| crystal | symmetry | system | method | remark | ²⁹Si A-tensor principal component of least magnitude [MHz] | median-magnitude eigenvalue of A(²⁹Si) [MHz] | ²⁹Si principal hyperfine coupling constant of largest magnitude [MHz] |
|---|---|---|---|---|---|---|---|
| 4H-SiC | P63mc | O on C's site next to Si on C's site, 4H polytype, charge +1, spin 1/2, on the hexagonal site of C and the quasi-cubic site of C, about Cs symmetry, nucleus: Si with 4 C at 1.86 to 1.90 Å, 3.1 Å from the atom with the most spin, mean of 2 alike | HSE06 hybrid DFT | this charge is never the stable one; the isotropic part lacks core polarization | -14.5 | -15.2 | -17.6 |
| Si | - | complex of an interstitial Co atom and a Zn substitutional, charge -1, spin 1, about C3v symmetry, nucleus: Si with 3 Si at 2.34 Å, 1 Zn at 2.43 Å and 1 Co at 2.65 Å, 2.65 Å from the atom with the most spin, mean of 3 alike | HSE06 hybrid DFT | the isotropic part lacks core polarization | -19.0 | -19.4 | -22.3 |